{"compound": "Ge", "space_group": "Fd-3m", "system": "ordered alloy with Bi on 1 of 16 Ge sites, neutral Ge15Bi cell of symmetry F-43m, in tension along [111], other stresses relaxed", "method": "r²SCAN", "spacing of the Ge-Ge neighbours stretched most by the load at 0% strain in tension [angstrom]": 2.504, "spacing of the Ge-Ge neighbours stretched most by the load at 1% strain in tension [angstrom]": 2.519, "spacing of the Ge-Ge neighbours stretched most by the load at 2.5% strain in tension [angstrom]": 2.546, "spacing of the Ge-Ge neighbours stretched most by the load at 5% strain in tension [angstrom]": 2.598, "spacing of the Ge-Ge neighbours stretched most by the load at 7.5% strain in tension [angstrom]": 2.660, "spacing of the Ge-Ge neighbours stretched most by the load at 10% strain in tension [angstrom]": 2.731}